PET-OMAD-S (machine-learned potential) predicts that B1 AgCl (+1.6% strain applied along the [111] axis) has a strain energy per atom of 0.209 meV atom⁻¹ and a σ (uniaxial, tension positive) of 0.220 GPa. SevenNet-0 (machine-learned potential) predicts that rhombohedral BaLaTe<sub>2</sub> (barium lanthanum telluride) (R-3m) (ε<sub>biax</sub> = +2% in the (0001) plane, all other strains zero) has a strain energy per atom of 7.897 meV atom⁻¹ and an average in-plane stress (tensile positive) of 1.540 GPa. rSCAN gives tetragonal ordered Ga<sub>0.25</sub>Al<sub>0.75</sub>N (P-4m2) ((001)-plane biaxial strain: -1.2%) a strain energy per atom of 2.647 meV atom⁻¹ and an average in-plane stress (tensile positive) of -3.594 GPa. DFT-LDA predicts that orthorhombic ordered In<sub>0.2</sub>Al<sub>0.8</sub>P<sub>0.6</sub>As<sub>0.4</sub> (Imm2) ((001)-plane biaxial strain: -3.6%) has a strain energy per atom of 22.39 meV atom⁻¹ and an average in-plane stress (tensile positive) of -4.752 GPa. DFT (r2SCAN) predicts that Rb4SeTe (R-3m) (-3.6% biaxial strain in the (11-20) plane) has a strain energy per atom of 8.810 meV atom⁻¹ and an average in-plane stress (tensile positive) of -0.845 GPa. DFT (r2SCAN) gives orthorhombic intermetallic MnPt<sub>5</sub> (Cmmm) (ε<sub>biax</sub> = +2% in the (010) plane, all other strains zero) (remark: doubtful: two programs disagree under PBEsol) a strain energy per atom of 18.77 meV atom⁻¹. r²SCAN+D3(BJ)+SOC predicts that trigonal Ba<sub>3</sub>SrNb<sub>2</sub>O<sub>9</sub> (barium strontium niobium oxide) (P-3m1) (ε<sub>biax</sub> = -4.5% in the (10-10) plane, all other strains zero) has a strain energy per atom of 57.17 meV atom⁻¹ and an average in-plane stress (tensile positive) of -15.27 GPa. r²SCAN+D3(BJ) predicts that As2Se3 (C2/m) (-1.5% uniaxial strain along [010]) has a strain energy per atom of 1.596 meV atom⁻¹ and a σ (uniaxial, tension positive) of -1.442 GPa. DFT-LDA predicts that rhombohedral PbBrI (R-3m) ((0001)-plane biaxial strain: +2%) has a strain energy per atom of 2.594 meV atom⁻¹ and an average in-plane stress (tensile positive) of 0.569 GPa. hybrid DFT (HSE06) gives In7P6Sb (R3m) (+4.5% shear strain between [1-100] and [11-20]) a strain energy per atom of 6.419 meV atom⁻¹ and a shearing stress (τ) of 1.690 GPa. PET-MAD-S 1.6 (machine-learned potential) predicts that trigonal Be<sub>6</sub>S<sub>5</sub>O (P31m) ((0001)-plane biaxial strain: +1.6%) has a strain energy per atom of 5.379 meV atom⁻¹ and an average in-plane stress (tensile positive) of 4.010 GPa. DFT-LDA gives monoclinic MgPb<sub>2</sub>SnS<sub>4</sub> (magnesium lead tin sulfide) (P2/m) (+2.4% strain applied along the [100] axis) a strain energy per atom of 2.433 meV atom⁻¹ and a σ (uniaxial, tension positive) of 1.449 GPa.